Simulation summary

compound; space group; case; method; remark; result
molybdenite (MoS2); P6_3/mmc, No. 194; (P_{S} + C_{S}) complex, 2H polytype, at the measured lattice, charge -1, atom: C with 3 Mo at 2.01 Å and 1 P at 2.10 Å, part of the defect; r2SCAN ΔSCF; such values missed their lab check; "core-level C 1s binding-energy shift (relative to C on S's site at charge -2) 1.82 eV; initial-state part of the C 1s shift (relative to C on S's site at charge -2) 1.45 eV; final-state (screening) part of the C 1s shift (relative to C on S's site at charge -2) 0.37 eV"
β-Si3N4(0001) with 6.0 NH2 and 6.0 NH per nm²; -; "C atom (in a molecule with no bond to the surface; bonded to 4 C) of intact adsorbed tBuCOOH, coverage 0.67 per nm²"; PBEsol ΔSCF on r2SCAN+rVV10 geometries; not checked against measurements; core-level C 1s binding-energy shift (relative to C bonded to 4 C in gaseous tBuCOOH) -1.78 eV